Q: What does DFT-PBEsol give for HfAlN₂ (P3̄m1, trigonal)?
A: The electronic density of states near the Fermi level (within about 0.4 eV) is 0.223 states/eV per atom.

Q: What does optB88-vdW give for Sc₄Ir₇Si₆ (Im3̄m, cubic)?
A: The electronic density of states near the Fermi level (within about 0.4 eV) is 0.437 states/eV per atom.

Q: What does rev-vdW-DF2 give for the point defect Se_{Te} in MoReS₃Te (P3m1, trigonal) (1/4 substitution)?
A: The electronic density of states near the Fermi level (within about 0.4 eV) is 0.249 states/eV per atom.

Q: What does DFT-PBEsol give for Zr₂Ga (I4/mcm, tetragonal)?
A: The electronic density of states near the Fermi level (within about 0.4 eV) is 0.976 states/eV per atom.

Q: What does DFT-r2SCAN give for the point defect Nb_{Zr} in hcp zirconium (1/36 substitution)?
A: The electronic density of states near the Fermi level (within about 0.4 eV) is 1.086 states/eV per atom.

Q: What does DFT (LDA) give for HfTiSe₄ (P3̄m1, trigonal)?
A: The electronic density of states near the Fermi level (within about 0.4 eV) is 0.256 states/eV per atom.

Q: What does PBE+D3(BJ) give for the point defect Sb_{Se} (site 3 of 3) in Pt₂SSe₃ (P3m1, trigonal) (16.7% Sb doping)?
A: The electronic density of states near the Fermi level (within about 0.4 eV) is 0.277 states/eV per atom.

Q: What does TPSS give for the point defect Sn_{Si} (site 4 of 4) in Hf₂TiMoSi₄ (Pm, monoclinic) (1/16 substitution)?
A: The electronic density of states near the Fermi level (within about 0.4 eV) is 0.549 states/eV per atom.

Task: estimate the DFT-r2SCAN result for ZrTiN₂ (Cmmm, orthorhombic).
Answer: electronic density of states near the Fermi level (within about 0.4 eV) 0.383 states/eV per atom

Task: estimate the DFT-r2SCAN result for the neutral point defect Oᵢ in tetragonal tungsten silicide (27-atom simulation cell).
Answer: electronic density of states near the Fermi level (within about 0.4 eV) 0.160 states/eV per atom

Task: estimate the DFT-PBEsol result for the point defect Cu_{Ni} (next to 2 Ni, 2 Pt and 6 Si) in PtNiSi₂ (Pmc2₁, orthorhombic) (25% Cu doping).
Answer: electronic density of states near the Fermi level (within about 0.4 eV) 0.318 states/eV per atom

Q: What does DFT-r2SCAN give for Ge₂SiC (Pmm2, orthorhombic) (remark: doubtful: the cell's symmetry or starting geometry may have kept it from a lower structure)?
A: The electronic density of states near the Fermi level (within about 0.4 eV) is 0.206 states/eV per atom.

Task: estimate the optB88-vdW result for Ge₃Sn (P3m1, trigonal).
Answer: electronic density of states near the Fermi level (within about 0.4 eV) 0.128 states/eV per atom

Q: What does DFT-PBE give for a neutral Sn vacancy in MgCu4Sn (F-43m) (24-atom cell)?
A: The electronic density of states near the Fermi level (within about 0.4 eV) is 0.327 states/eV per atom.

Q: What does optB88-vdW give for the neutral point defect Nᵢ in yttrium hexaboride (Pm3̄m, cubic) (28-atom simulation cell)?
A: The electronic density of states near the Fermi level (within about 0.4 eV) is 0.152 states/eV per atom.

Task: estimate the WC result for MoAlB (C2/c).
Answer: electronic density of states near the Fermi level (within about 0.4 eV) 0.233 states/eV per atom